The Si-C pair (Si_{Hf}–C_{O}) in baddeleyite-type hafnium oxide was studied in HSE06 (remark: C_O–Si_Hf(+6) has rearranged away from the named sites; C_O–Si_Hf(+6) may not be converged), where its M_tot (q = +6) equals 0 Bohr magnetons.